Computed values

Sr2PbSnO6 (space group Fm-3m) / r2SCAN / cell parameter a: 8.300 Å / density: 6.937 g cm⁻³ / mean NN distance: 2.221 Å